F1 Lu1 O3 Se1 (010) (P2₁/m, No. 11), 3.4 Å film / HSE06 / nearest-neighbor distance averaged over all atoms 1.857 Å / distance between the top and bottom atomic planes of the slab 2.480 Å / shortest interatomic distance 1.697 Å
Ta2Nb5Co6 (R-3m), (10-11) surface, 12.6 Å film / r2SCAN / nearest-neighbor distance averaged over all atoms 2.500 Å / distance between the top and bottom atomic planes of the slab 11.84 Å / shortest interatomic distance 2.364 Å
RbNbS3 (Cmc21), (010) surface, 6.1 Å film / PBEsol / nearest-neighbor distance averaged over all atoms 2.511 Å / distance between the top and bottom atomic planes of the slab 4.163 Å / shortest interatomic distance 2.237 Å
Sn3 Sr1 Ti1 (11-20) (P6₃/mmc, No. 194), 13.8 Å film / r2SCAN / nearest-neighbor distance averaged over all atoms 2.928 Å / distance between the top and bottom atomic planes of the slab 13.51 Å / shortest interatomic distance 2.729 Å
Al1 W1 (110) (P4/nmm, No. 129), 11.5 Å film / r2SCAN / nearest-neighbor distance averaged over all atoms 2.640 Å / distance between the top and bottom atomic planes of the slab 9.383 Å / shortest interatomic distance 2.555 Å
Co5 Ga2 Mn1 (100) (I4/mmm, No. 139), 10.0 Å film / PBEsol / nearest-neighbor distance averaged over all atoms 2.379 Å / distance between the top and bottom atomic planes of the slab 8.490 Å / shortest interatomic distance 2.305 Å
B3 Nb2 (001) (Cmcm, No. 63), 9.3 Å film / r2SCAN / nearest-neighbor distance averaged over all atoms 2.020 Å / distance between the top and bottom atomic planes of the slab 7.761 Å / shortest interatomic distance 1.758 Å
Ag1 Fe1 Zr4, (110) slab, about 9 Å thick, with Ti for the outermost Zr / PBEsol / nearest-neighbor distance averaged over all atoms 2.570 Å / vertical distance between the top and bottom atoms 7.883 Å / nearest-neighbour distance from a substitution site to the rest of the slab 2.229 Å